Calculated properties

## VZn2O4 in Imma, No. 74
r²SCAN+U results
free path beyond which half of the heat is carried at 300 K by the Boltzmann equation in r2SCAN+U: 52.4 nm
share of the heat-carrying phonons' scattering that is by four-phonon collisions at 300 K by the Boltzmann equation in r2SCAN+U: 8.3 %

## AgInSe2 in R3m
r²SCAN+rVV10 results
shear modulus: 11 GPa
Young's modulus: 32 GPa

## LiNbO3-type ZnTiO3 in R3c
a switching path (energies and Berry phases in r²SCAN) results
ideal switching field: 8.2 MV/cm

## ThSrAs2 in R-3m, No. 166
r²SCAN+rVV10 results
density: 6.65 g/cm³
energy above competing phases: -89 meV/atom
cohesive energy: 5.20 eV/atom

## Pr3Os4Al12 in P63/mmc
r²SCAN results
bulk modulus: 134 GPa

## Al4Ga2NiNa in P4/mmm, No. 123
r²SCAN results
volume: 17.6 Å³/atom

## GaSi2 in R-3m
r²SCAN results
bulk modulus: 73 GPa

## CaGeSBr in P-3m1, No. 164
r²SCAN+rVV10 results
energy of formation: -1.54 eV/atom